Simulation summary

## SnMoS3Se in C2/m, no. 12, ultrathin sheet, 1 layer
DFT-LDA results
remark: doubtful
work function: 5.82 eV

## Co3Pt13 in Amm2, no. 38, neutral cobalt vacancy (V_Co) (next to 2 Co and 10 Pt), 32-atom cell
r2SCAN meta-GGA results
N(E) within ~0.4 eV of EF: 1.060 states/eV per atom
degree of spin polarisation around EF: -25.42 %
M_tot per cell: 19.84 μ_B
max. atomic spin moment ms: 2.395 μ_B

## (100)-oriented Hg3Zn2Te5 surface in Imm2, no. 44, 8.9 Å film
DFT-LDA results
theoretical band gap: 0.85 eV

## La8AgGa2 in C2/m, (100) surface, 18.1 Å film
HSE06 hybrid DFT results
remark: doubtful: it includes the strain energy of another functional's geometry
surface energy per unit area: 0.94 J/m2

## Y8PtSe3S4 in R-3m, no. 166, neutral selenium vacancy (V_Se), 32-atom cell
DFT (PBEsol) results
N(E) within ~0.4 eV of EF: 0.484 states/eV per atom

## Ba6Ni5O15 in R32, no. 155, silver substituting for nickel (Ag_Ni) (site 2 of 3), 1 in 5
r2SCAN meta-GGA results
substitutional energy: 3.91 eV

## Ca2SCl2 in R-3m, no. 166, ultrathin sheet, 2 layers
sX-LDA results
ionization energy: 7.77 eV

## Ru5Ni in R32, no. 155, cobalt substituting for nickel (Co_Ni), 1 in 4
vdW-DF3-opt1 results
N(E) within ~0.4 eV of EF: 0.988 states/eV per atom